Computed values

Formula; Method; Remark; Result
reaction 2 RuH2(PF3)4(g) + 3 SiHCl3(g) + H2(g) → Ru2Si3(s) + 8 PF3(g) + 9 HCl(g); rev-vdW-DF2; this method missed its lab check, putting depositions too far uphill; ΔG at 200 °C with each gas at 1 bar -0.46 eV
reaction 5 NiAl(s) + Ni(PF3)4(g) → 4 AlF3(s) + 3 Ni2P(s) + AlP(s); RPBE//rev-vdW-DF2; this method missed its lab check, putting depositions too far uphill; "ΔG at 200 °C with each gas at 1 bar -12.79 eV; ΔG at 300 °C with each gas at 1 bar -12.46 eV; ΔG at 400 °C with each gas at 1 bar -12.13 eV"
the reaction RuH2(PF3)4(g) + 3/2 [Al(CH3)2Cl]2(g) + 1/2 H2(g) → RuAl(s) + 2 Al(CH3)3(g) + 4 PF3(g) + 3 HCl(g); optB88-vdW//rev-vdW-DF2; this method missed its lab check, putting depositions too far uphill; ΔG at 400 °C with each gas at 1 bar -0.08 eV